Simulation summary

compound	system	functional	remark	activation barrier (from the adsorbed state) [eV]	transition-state energy (relative to the separated reactants) [eV]	reverse barrier (from the adsorbed products) [eV]
hydroxylated β-Ga2O3(010), with 5.8 terminal OH and 5.8 bridging OH per nm²	etch step *Ga + *OH + HF(g) → *Ga-F + H2O(g) (HF turning OH into H2O), 1.37 nm² cell	r2SCAN+rVV10	not checked against measurements	0.17	-0.72	0.54